When an O atom (bonded to O and 3 Zr of the surface) of adsorbed atomic O on hydroxyl-covered monoclinic ZrO2(-111) with a bridging OH density of 4.5 × 10¹⁴ cm⁻² (surface concentration Γ = 0.75 nm⁻²) is calculated with r²SCAN ΔSCF on r²SCAN+rVV10 geometries (remark: its lab check passed, but had no case like this; a bond of the surface opens; less sure, as electrons probably drifted into a level that the hole pulls down), the O 1s BE (vs. E_vac of the adsorbate-free surface, one-point calibration to experiment) is 536.97 eV, the O 1s binding energy shift relative to the substrate peak is 2.31 eV and the final-state component of the O 1s CLS (referenced to the substrate line) is 0.38 eV.

When an O atom (in C5H5F3O2; bonded to C, and to Si of the surface; accepting an H bond from O) of reacted trifluoroacetylacetone (enol) (turned into C6H8F3O2 (with CH3 from the slab, on Si)) on α-cristobalite SiO2(101) surface with 2.4 OSi(CH3)3 and 2.4 OH groups per nm² (surface concentration Γ = 0.61 nm⁻²) is calculated with HSE06 ΔSCF on r²SCAN+rVV10 geometries (remark: its lab check passed, but had no case like this; one of several forms of this termination; other products may be lower), the O 1s BE (vs. E_vac of the adsorbate-free surface, one-point calibration to experiment) is 537.01 eV and the O 1s binding energy shift relative to the substrate peak is -0.22 eV.

When a surface O atom (bonded to H and Hf, and to Ga of the adsorbate; 0.1 Å above the adsorbate-free surface's top heavy atom) beside the adsorbed product of the step O-H* + GaEt3 → O-GaEt2* + C2H6 on hydroxylated (-111) surface of monoclinic HfO2 with 2.3 terminal and 2.3 bridging OH groups per nm² (surface concentration Γ = 0.76 nm⁻²) is calculated with r²SCAN ΔSCF on r²SCAN+rVV10 geometries (remark: its lab check passed, but had no case like this; the product may have lower forms), the O 1s BE (vs. E_vac of the adsorbate-free surface, one-point calibration to experiment) is 536.78 eV, the O 1s binding energy shift relative to the substrate peak is 1.58 eV, the initial-state contribution to the O 1s core-level shift relative to the substrate peak is 0.57 eV and the final-state component of the O 1s CLS (referenced to the substrate line) is 1.01 eV.